crystal, space group, system, method, remark, result
amorphous In-Ga-O with In:Ga = 2:1, -, "O atom (bonded to 2 In and 1 Ga; 3.58 Å from the defect) at an O vacancy (charge +2; the missing O was bonded to 2 In and 1 Ga; nearest metals Ga at 2.1 Å, In at 2.3 Å, In at 2.4 Å, In at 3.4 Å and In at 3.6 Å)", LAK on r2SCAN geometries, such values missed their lab check; a learned potential made the glass, oxygen-17 quadrupolar coupling C_Q 4.64 MHz
Ag3Sn, "Pmmn, no. 59", "D0a structure, axes b < c < a, in shear on (001) along [010], other stresses relaxed", r²SCAN, this method missed its lab check, ideal shear strength (ISS) taken as the first peak in true stress 2.47 GPa; τ_ideal/G 0.081